Within PBE, Cd₂OTe in P3m1, no. 156 (remark: doubtful) is found to have a density of states within about 0.2 eV of the Fermi level of 0.251 states/eV per atom.

C49 hafnium digermanide (applied [010]–[001] shear of +1.5%) was studied in PW91, where its density of states within about 0.2 eV of the Fermi level equals 0.245 states/eV per atom.

Within r2SCAN, YbSnWO₆ in P4mm, no. 99 (pressure: 9 GPa) (remark: doubtful) is found to have a density of states within about 0.2 eV of the Fermi level of 0.654 states/eV per atom.

dhcp aluminium (pressure: 6 GPa) was studied in optB88-vdW, where its density of states within about 0.2 eV of the Fermi level equals 0.387 states/eV per atom and its mean Fermi velocity equals 13.11 10⁵ m/s.

In₂Fe₂CSe in P4mm, no. 99 (-0.8% (001) biaxial strain) was studied in LDA, where its density of states within about 0.2 eV of the Fermi level equals 0.520 states/eV per atom.

BAs in Fm-3m was studied in PBEsol, where its density of states within about 0.2 eV of the Fermi level equals 0.397 states/eV per atom and its mean Fermi velocity equals 12.22 10⁵ m/s.

Pb2CuN2 in I4/mmm was studied in LDA (remark: doubtful), where its density of states within about 0.2 eV of the Fermi level equals 0.324 states/eV per atom.

Hf₂Ge in I4/mcm, no. 140 (+3% (100) biaxial strain) was studied in PBEsol, where its density of states within about 0.2 eV of the Fermi level equals 0.463 states/eV per atom, its energy relative to the unstrained cell equals 28.84 meV/atom and its mean in-plane stress, positive in tension equals 7.733 GPa.